Formula	Space group	Case	Theory	Remark	Mean separation of the defect's aluminum atom from 4 neighbouring oxygen atoms [Å]
wurtzite ZnO	P63mc	Al on Zn's site next to Sn on Zn's site, charge +1, Cs symmetry	PBEsol at r²SCAN's lattice	the structure may be metastable in r2SCAN	1.796